Simulation summary

Formula  Space group  System  Theory  Computed band-gap energy [eV]
C10H6F6N2O2  P-1  at 2 gigapascals  revM11  9.0